hexagonal Zr9Mo4Ru in P6_3/mmc
functional: r2SCAN
average Bader charge of Zr: 0.84 e
average Bader charge of Mo: -1.27 e
average Bader charge of Ru: -2.44 e

orthorhombic Ca3GaN3 in Cmce
functional: r2SCAN
hole effective mass along the c axis: 1.0 mₑ
hole effective mass along [010]: 4.1 mₑ
hole effective mass along a: 5.6 mₑ

tetragonal HfPt4Cu3 in I4/mmm
functional: r2SCAN
wavelength of the reflectance dip: 670 nm
dip reflectivity R_dip: 52 %

2H-TaSe2 in P6_3/mmc
functional: r2SCAN+rVV10
electron effective mass for density of states calculations: 1.8 mₑ
300 K effective density of conduction-band states NC: 5.9e+19 per cm³
energy of the next same-spin conduction band above the lowest conduction band: 0.00 eV
hole effective mass: 1.5 mₑ
density-of-states mass md* for holes: 4.3 mₑ
hole effective density of states (Nv) at room temperature: 2.2e+20 per cm³